First-principles data

A neutral Mg monovacancy (site 1 of 3) in Mg₂ZnO₃ in P2/m, No. 10 (24-atom simulation cell) was studied in DFT-LDA (remark: doubtful: the moment doesn't fit the electron count, so bands are partly filled on this k-mesh), where its net spin moment of the cell equals 0.729 μB and its largest spin moment on one atom equals 0.083 μB.

Within r²SCAN, a neutral Al monovacancy (site 4 of 4) in Al₄BAs₅ in Cm, No. 8 (30-atom simulation cell) (remark: doubtful: the moment doesn't fit the electron count, so bands are partly filled on this k-mesh) is found to have a net spin moment of the cell of 0.756 μB and a largest spin moment on one atom of 0.188 μB.